Simulation summary

compound & space group & system & functional & remark & result \\
\hline
single interstitial Rh atom in a-ZrSiO$_{4}$ & - & charge +3, Fermi level at mid-gap, mean over cells' lowest sites & r2SCAN meta-GGA & not checked against measurements; a learned potential made the glass & E$_{sol}$ (ref. bulk Rh) 3.27 eV; dissolution energy with respect to a free Rh atom -2.14 eV \\
IrO2 & P42/mnm & Si on O's site & optB86b-vdW on r²SCAN geometries & not checked against measurements & solution energy of Si relative to bulk Si and O$_{2}$ 3.54 eV \\
an extra P atom in amorphous Ir45Ta55 & - & relaxed from the largest voids, mean over sites & RPBE on r²SCAN geometries & not checked against measurements; a learned potential made the glass & E$_{sol}$ (ref. bulk P) -1.05 eV; E$_{sol}$ at the saddle point of the easiest hop, referenced to bulk P -0.13 eV \\
Ta & P42/mnm & Zn on Ta's site, the lowest of the inequivalent sites & PBEsol on r²SCAN geometries & not checked against measurements & dissolution energy of Zn, referenced to bulk Zn -0.05 eV \\